{"compound": "the reaction CH3CCH* → CH3CC* + H* on Mo(111)", "method": "optB88-vdW//rev-vdW-DF2", "remark": "the same calculation in rev-vdW-DF2 missed its lab check", "activation barrier from the adsorbed reactant [eV]": 0.58, "energy of the transition state relative to the gas-phase reactant [eV]": -2.38}
{"compound": "ligand-dissociation step Ru(cyclo[CH2CHCHCHCHCH])* ⟶ Ru* + cyclo[CH2CHCHCHCHCH]* at the Ru(10-15) surface", "method": "RPBE//rev-vdW-DF2", "remark": "DFT didn't follow the whole path", "activation barrier from the adsorbed reactant [eV]": 1.47}